Simulation summary

diffusion of the interstitial H along the coincidence interface of tetragonal MoSi2(110) with N-terminated TiN(111), matched at 4:9 surface cells, rotated by 0.1°, TiN strained by 0.9% and 0.6% / GGA-PBEsol (remark: the same calculation in r2SCAN missed its lab check; an idealized interface) / segregation energy relative to the same defect in bulk MoSi2 (negative = favourable): -1.32 eV
diffusion of the Si vacancy along the coincidence interface of tetragonal MoSi2(110) with N-terminated wurtzite AlN(000-1), matched at 4:9 surface cells, rotated by 0.1°, AlN strained by -2.8% and -3.1% / RPBE (remark: the same calculation in r2SCAN missed its lab check; an idealized interface) / segregation energy relative to the same defect in bulk MoSi2 (negative = favourable): -0.87 eV
diffusion of the interstitial N along the coincidence interface of tetragonal MoSi2(110) with Ta-terminated WC-type TaN(0001), matched at 4:9 surface cells, rotated by 0.1°, TaN strained by 2.8% and 2.5% / GGA-PBEsol (remark: the same calculation in r2SCAN missed its lab check; an idealized interface) / segregation energy relative to the same defect in bulk MoSi2 (negative = favourable): -4.14 eV
diffusion of the pair of substitutional Al and a vacancy on Si sites along the (112)[1-10] symmetric tilt grain boundary in C11b MoSi2 / r²SCAN (remark: not checked against measurements) / segregation energy relative to the same defect in bulk MoSi2 (negative = favourable): -1.80 eV
diffusion of the pair of substitutional Cl and a vacancy on Si sites along the coincidence interface of tetragonal MoSi2(110) with β-Si3N4(0001), matched at 3:1 surface cells, rotated by 29.9°, Si3N4 strained by 3.1% and 2.8% / RPBE (remark: the same calculation in r2SCAN missed its lab check; an idealized interface) / segregation energy relative to the same defect in bulk MoSi2 (negative = favourable): -2.14 eV